Computed values

Sc3ZrN in P4/nmm was studied in r2SCAN, where its density equals 4.22 g/cm³, its energy relative to the most stable decomposition products equals 63 meV/atom, its atomisation energy per atom equals 5.33 eV/atom and its N(EF) equals 0.87 per eV per atom.
Within r2SCAN, Bi2O3 in Fdd2 is found to have a density of 8.77 g/cm³, an energy relative to the most stable decomposition products of 86 meV/atom and an atomisation energy per atom of 3.81 eV/atom. When Bi2O3 (P21/c) is measured, the cohesive energy is 1735.6 kJ/mol (298 K, enthalpy of atomisation at 298.15 K). When Bi2O3 (bismite, P21/c) is measured, the density is 9 g/cm³.